r2SCAN+rVV10 shifted to the HSE06 gap run on NaAg₂YCl₆ (R3) finished: energy at which direct absorption first reaches 1 per micrometre = 5.09 eV, calculated energy difference ΔE (absorption onset minus band gap) = 0.73 eV, energy at which direct absorption first reaches 10 per micrometre = 5.28 eV, absorption coefficient at 589 nm from direct transitions = 0.00 per μm, η_max of an ideal 0.5 μm thick solar cell (direct transitions only) = 0.0 %